{"formula": "trigonal WTi₃Se₅TeS₂", "sg": "P3m1, trigonal", "xc": "rVV10", "N(E) within ~0.4 eV of EF [states/eV per atom]": 0.399}